When Ca1 Cl2 Hg1 (No. 166) is calculated with LDA (remark: doubtful: it relaxed to a cell whose proportions differ from the given one's by over 8%), the incompressibility is 18 GPa.

We ran PET-OMat-S (machine-learned potential) on Nb1 Ni5 (No. 216) and found that its incompressibility is 205 GPa.

We ran EAM (force field) on TaW2Mo (Imm2) and found that its incompressibility is 260 GPa.

We ran MACE-MPA-0+D3(BJ) (machine-learned potential) on barium thioaluminate (No. 97) and found that its incompressibility is 44 GPa.

We ran PET-OMat-S (machine-learned potential) on I3 K2 Rb1 (No. 164) and found that its incompressibility is 10 GPa.

We ran PET-MAD-S 1.6 (machine-learned potential) on Br3 I2 Na1 Tl4 (No. 12) and found that its incompressibility is 14 GPa.

When In1 N2 S1 Zr4 (No. 187) is calculated with GGA-PBEsol, the incompressibility is 162 GPa.

When Hf5 In1 (No. 189) is calculated with GGA-PBEsol, the incompressibility is 114 GPa.

When Cd2Hg3Zn3S8 (P3m1) is calculated with PET-MAD-S 1.6 (machine-learned potential), the incompressibility is 62 GPa.

When Al1 Mo3 Zr2 (No. 166) is calculated with GGA-PBEsol, the incompressibility is 177 GPa.

When Li2BaCaP2 (P-3m1) is calculated with MACE-MPA-0 (machine-learned potential), the incompressibility is 48 GPa.

We ran r²SCAN on As2 Cu2 Mg1 Sr1 (No. 164) and found that its incompressibility is 71 GPa.

We ran SevenNet-0 (machine-learned potential) on Ge1 Mg1 O8 P2 (No. 12) and found that its incompressibility is 84 GPa.

We ran HSE on cobalt metaphosphate (No. 162) (remark: not the ground state) and found that its incompressibility is 204 GPa.

We ran GGA-PBEsol on Cu1 Nb2 S6 (No. 2) and found that its incompressibility is 48 GPa.

We ran r²SCAN on Bi1 Pt1 S1 (No. 198) and found that its incompressibility is 105 GPa.